Formula	Symmetry	Case	Functional	Remark	Adsorption energy E_ads of CO calculated using HSE06 with the D4 dispersion correction [eV]
BiSb3Se6	P21/m	(10-2) surface, slab: large	the study of adsorption in HSE06+D4 (starting from r2SCAN+rVV10's structures)	-	-0.02
RbPaO₃ (rubidium protactinium oxide)	Pm-3m, cubic	(100) facet	the study of adsorption in HSE06+D4 (starting from r2SCAN's structures)	-	-0.47
InBF4	Pnma	(210) surface	the study of adsorption in HSE06+D4 (starting from r2SCAN+rVV10's structures)	-	-0.17
NaBiSe₂ (sodium bismuth selenide)	R-3m, rhombohedral	(10-14) facet	the study of adsorption in HSE06+D4 (starting from r2SCAN+rVV10's structures)	-	-0.25
LiCuGa₂Te₄ (lithium copper gallium telluride)	I-4, tetragonal	(100) facet	the study of adsorption in HSE06+D4 (starting from r2SCAN's structures)	-	-0.62
La₃BeAlS₇ (lanthanum beryllium aluminum sulfide)	P6₃, hexagonal	(10-10) facet	the study of adsorption in HSE06+D4 (starting from r2SCAN's structures)	-	-0.48
AgUF₆ (silver uranium fluoride)	P4₂/mcm, tetragonal	(110) facet	the study of adsorption in HSE06+D4 (starting from r2SCAN+rVV10's structures)	-	-0.57
K₂ZnTe₂ (potassium zinc telluride)	Ibam, orthorhombic	(010) facet	the study of adsorption in HSE06+D4 (starting from r2SCAN+rVV10's structures)	-	-0.24
AgReO₄ (silver rhenium oxide)	I4₁/a, tetragonal	(213) facet	the study of adsorption in HSE06+D4 (starting from r2SCAN's structures)	-	-0.61
Li₃GdBr₆ (lithium gadolinium bromide)	C2, monoclinic	(10-1) facet	the study of adsorption in HSE06+D4 (starting from r2SCAN+rVV10's structures)	-	-0.438
ZrMoGe (zirconium molybdenum germanide)	Pnma, orthorhombic	(210) facet	the study of adsorption in HSE06+D4 (starting from r2SCAN's structures)	-	-2.51
GeSiS₄(110) surface	I-4, tetragonal	-	the study of adsorption in HSE06+D4 (starting from r2SCAN's structures)	-	-0.43
CsMnCl₃ (cesium manganese chloride)	R-3m, rhombohedral	(10-11) facet	the study of adsorption in HSE06+D4 (starting from r2SCAN's structures)	-	-0.22
Ca2TiPt7P3	I-4m2	(001) surface, slab: large	the study of adsorption in HSE06+D4 (starting from r2SCAN's structures)	-	-1.596
SnGe₂O₆(11-1) surface	C2/c, monoclinic	-	the study of adsorption in HSE06+D4 (starting from r2SCAN's structures)	-	-1.47
ZnInGaO4	P2/m	(001) surface, slab: large	the study of adsorption in HSE06+D4 (starting from r2SCAN's structures)	-	-0.17
LaMg₂ZnP₃ (lanthanum magnesium zinc phosphide)	P6₃/mmc, hexagonal	(10-10) facet	the study of adsorption in HSE06+D4 (starting from r2SCAN's structures)	-	-0.47
LaRhPdGe₂ (lanthanum rhodium palladium germanide)	I-4m2, tetragonal	(001) facet	the study of adsorption in HSE06+D4 (starting from r2SCAN's structures)	-	-1.218
BeCdSn₂P₄ (beryllium cadmium tin phosphide)	I-4, tetragonal	(100) facet	the study of adsorption in HSE06+D4 (starting from r2SCAN's structures)	-	-0.52
Ga₈SbAs₇(110) surface	F-43m, cubic	-	the study of adsorption in HSE06+D4 (starting from r2SCAN's structures)	on one of two sides that nearly tie	-0.44
Ca₂TiPt₇As₃ (calcium titanium platinum arsenide)	I-4m2, tetragonal	(001) facet, slab: large	the study of adsorption in HSE06+D4 (starting from r2SCAN's structures)	-	-2.234
RbTaCl₆ (rubidium tantalum chloride)	R-3, rhombohedral	(11-20) facet	the study of adsorption in HSE06+D4 (starting from r2SCAN+rVV10's structures)	-	-0.15
AlGeTe(0001) surface	R-3m, rhombohedral	-	the study of adsorption in HSE06+D4 (starting from r2SCAN+rVV10's structures)	-	-0.10
Ag₂HgSiTeSe₃(010) surface	Cm, monoclinic	-	the study of adsorption in HSE06+D4 (starting from r2SCAN+rVV10's structures)	-	-0.53
In₂TeSe(0001) surface	P-6m2, hexagonal	slab: large	the study of adsorption in HSE06+D4 (starting from r2SCAN+rVV10's structures)	-	0.26
Rb₃TlAu₆Se₅ (rubidium thallium gold selenide)	P-62c, hexagonal	(10-12) facet, slab: large	the study of adsorption in HSE06+D4 (starting from r2SCAN+rVV10's structures)	-	-0.18
chalcopyrite BeGeP₂(110) surface	-	-	the study of adsorption in HSE06+D4 (starting from r2SCAN's structures)	-	-0.84
Ba₅Rh₁₄B₁₀ (barium rhodium boride)	Fmmm, orthorhombic	(111) facet	the study of adsorption in HSE06+D4 (starting from r2SCAN's structures)	-	-2.96
MgZnS₂ (magnesium zinc sulfide)	P-4m2, tetragonal	(112) facet	the study of adsorption in HSE06+D4 (starting from r2SCAN+rVV10's structures)	-	-0.56
AgGeSiP₃(010) surface	Cc, monoclinic	slab: large	the study of adsorption in HSE06+D4 (starting from r2SCAN's structures)	-	-0.44
YBiTe₃ (yttrium bismuth telluride)	R3m, rhombohedral	(11-20) facet	the study of adsorption in HSE06+D4 (starting from r2SCAN+rVV10's structures)	-	-0.71
Rh2Pd13	P-1	(-113) surface	the study of adsorption in HSE06+D4 (starting from r2SCAN's structures)	-	-2.18